{"formula": "CsCl-type TiFe", "xc": "DFT (r2SCAN)", "r2SCAN full-QHA average linear CTE at 300 K [ppm/K]": 6.7, "percentage of the positive CTE contribution offset by negative-Grüneisen modes at 300 K (r2SCAN) [%]": 0.00}
{"formula": "Li2Fe2Si4O11", "sg": "P-1", "xc": "PBEsol+DMFT at 600 K, paramagnetic", "maximum root-mean-square z component of the instantaneous local moment in DMFT [μB]": 3.89, "largest long-lived local moment along one axis in paramagnetic DMFT [μB]": 3.87, "E_g (DMFT, paramagnetic) [eV]": 3.46}